Simulation summary

| Compound | Symmetry | Theory | Heat of formation [eV atom⁻¹] |
|---|---|---|---|
| LiGaSbH | No. 156 | SevenNet-l3i5+D3(BJ) (machine-learned potential) | -0.15 |